Ti2CSb (space group P63/mmc, #194); DFT-LDA; volume per atom: 14.3 A^3/atom